Ag substituting for In in CInZr2 [R-3m] (on 1 of 7 sublattice sites) was studied in MS1, where its electronic density of states near the Fermi level (within about 0.4 eV) equals 0.391 states/eV per atom.
BiScZr [I4/mmm] was studied in r²SCAN+rVV10, where its electronic density of states near the Fermi level (within about 0.4 eV) equals 0.901 states/eV per atom.
In7Pd2Sc [I4/mmm] was studied in r2SCAN, where its electronic density of states near the Fermi level (within about 0.4 eV) equals 0.325 states/eV per atom.
Pt substituting for Pd (next to 10 Pd and 2 Te) in Pd7Te [Fm-3m] (3.57% Pt) was studied in PBEsol, where its electronic density of states near the Fermi level (within about 0.4 eV) equals 1.197 states/eV per atom.
Within HISS, CaGa2Pt2Sc [P-3m1] is found to have an electronic density of states near the Fermi level (within about 0.4 eV) of 0.432 states/eV per atom.
A neutral Ni vacancy (site 2 of 4) in Ni4AuAgIn6 [P2/m] (36-atom cell) was studied in HISS, where its electronic density of states near the Fermi level (within about 0.4 eV) equals 0.333 states/eV per atom.
Within HSE06, V4InAlC2 [P-6m2] is found to have an electronic density of states near the Fermi level (within about 0.4 eV) of 0.427 states/eV per atom.
Ge substituting for W in orthorhombic P2W (on 1 of 12 sublattice sites) was studied in PBEsol, where its electronic density of states near the Fermi level (within about 0.4 eV) equals 0.255 states/eV per atom.
Pd substituting for Rh in HfRhCoIn [I-4m2] (1 in 8) was studied in r2SCAN, where its electronic density of states near the Fermi level (within about 0.4 eV) equals 0.319 states/eV per atom, its spin polarisation near the Fermi level equals 1.61 %, its total spin magnetic moment of the cell equals 0.179 μB and its maximum spin magnetic moment on a single atom equals 1.560 μB.
As substituting for Ge in ZrGe [Pnma] (1 in 16) was studied in PBEsol, where its electronic density of states near the Fermi level (within about 0.4 eV) equals 0.327 states/eV per atom.
Within HSE06, Zr substituting for Sc in Ge2Sc [C2/c] (on 1 of 10 sublattice sites) is found to have an electronic density of states near the Fermi level (within about 0.4 eV) of 0.305 states/eV per atom.
Cd substituting for Si in 1T-SiTe2 [P-3m1] (on 1 of 9 sublattice sites) was studied in r²SCAN+rVV10+SOC (remark: doubtful), where its electronic density of states near the Fermi level (within about 0.4 eV) equals 0.385 states/eV per atom.
Within optPBE-vdW, Au substituting for Pd (12-fold site) in LaPd8Cu4 [C2/m] (1 in 16) is found to have an electronic density of states near the Fermi level (within about 0.4 eV) of 0.633 states/eV per atom.
A neutral O interstitial in Pd5Ag [P4/mmm] (54-atom cell) was studied in r2SCAN, where its electronic density of states near the Fermi level (within about 0.4 eV) equals 1.314 states/eV per atom.
Cl substituting for O in CoO2Pt delafossite (on 1 of 14 sublattice sites) was studied in r2SCAN, where its electronic density of states near the Fermi level (within about 0.4 eV) equals 0.392 states/eV per atom.
Within LDA, Ba2IrAu [R3m] is found to have an electronic density of states near the Fermi level (within about 0.4 eV) of 0.705 states/eV per atom.
A neutral vacancy on the Cd sublattice in CdCu4Yb [F-43m] (24-atom supercell) was studied in rMS-RPBEl (remark: doubtful), where its electronic density of states near the Fermi level (within about 0.4 eV) equals 0.418 states/eV per atom.
Within r2SCAN, As substituting for Bi in Ba2Bi [I4/mmm] (on 1 of 10 sublattice sites) is found to have an electronic density of states near the Fermi level (within about 0.4 eV) of 0.518 states/eV per atom.
Vanadium substituting for Nb (site 1 of 2) in C5HfNb2Si2 [Cm] (on 1 of 6 sublattice sites) was studied in LDA, where its electronic density of states near the Fermi level (within about 0.4 eV) equals 0.377 states/eV per atom.
A neutral vacancy on the W sublattice (site 2 of 3) in NbTa2W5 [Pmm2] (32-atom supercell) was studied in r2SCAN, where its electronic density of states near the Fermi level (within about 0.4 eV) equals 0.788 states/eV per atom.
Within PBEsol, Bi substituting for Zr in MgNZr3 [Pm-3m] (on 1 of 24 sublattice sites) is found to have an electronic density of states near the Fermi level (within about 0.4 eV) of 0.623 states/eV per atom.
Within HISS, Zn substituting for Ni (site 1 of 4) in Ge3Ni4SiTi4 [Pm] (on 1 of 8 sublattice sites) is found to have an electronic density of states near the Fermi level (within about 0.4 eV) of 0.354 states/eV per atom.
Within revTPSS, CaNi2Ga [P63/mmc] is found to have an electronic density of states near the Fermi level (within about 0.4 eV) of 0.617 states/eV per atom.
Within LDA, GeRh2Zn [Fm-3m] is found to have an electronic density of states near the Fermi level (within about 0.4 eV) of 0.491 states/eV per atom.
Within HSE06, P3Pd3Sr2 [Immm] is found to have an electronic density of states near the Fermi level (within about 0.4 eV) of 0.230 states/eV per atom.
Al substituting for Ga (next to 4 Cu, 9 Ga and 1 Sc) in Cu5Ga7Sc [Cm] (on 1 of 14 sublattice sites) was studied in HSE06, where its electronic density of states near the Fermi level (within about 0.4 eV) equals 0.217 states/eV per atom.
In substituting for Sn in NiAs-type CuSn (6.25% In substitution) was studied in PBEsol, where its electronic density of states near the Fermi level (within about 0.4 eV) equals 0.293 states/eV per atom.
Within PBEsol, a neutral vacancy on the B sublattice in B2C2Y [P4/mbm] (40-atom supercell) is found to have an electronic density of states near the Fermi level (within about 0.4 eV) of 0.154 states/eV per atom.
Sb substituting for As in CaYNi2As2 [P-3m1] (12.5% Sb) was studied in r2SCAN, where its electronic density of states near the Fermi level (within about 0.4 eV) equals 0.494 states/eV per atom.
Ta3Al [Pm-3n] was studied in r2SCAN, where its electronic density of states near the Fermi level (within about 0.4 eV) equals 1.128 states/eV per atom.
Ga3NbZr4 [I4/mcm] was studied in HSE06, where its electronic density of states near the Fermi level (within about 0.4 eV) equals 0.761 states/eV per atom.
Within WC, Ge4Ir [C2/c] is found to have an electronic density of states near the Fermi level (within about 0.4 eV) of 0.318 states/eV per atom.